First-principles data

tetragonal ZrVGe<sub>2</sub> [P4/mmm] / DFT-PBEsol / C<sub>12</sub>: 156.2 GPa / C<sub>13</sub>: 30.53 GPa / C<sub>33</sub>: 285.8 GPa / C<sub>44</sub>: 16.58 GPa / maximum site-projected spin moment: 0.485 Bohr magnetons / direction-averaged ω<sub>p</sub>: 3.128 eV